Calculated properties

rev-vdW-DF2 predicts that an ordered monolayer of the carboxylic acid C12H22O2 (R-COOH → RCOO* + ½ H2, R = undec-10-enyl) on clean Al(111) single-crystal surface (4.15 molecules per nm², 2 per cell) (remark: not checked against measurements) has a surface work function prior to functionalisation of 4.23 eV.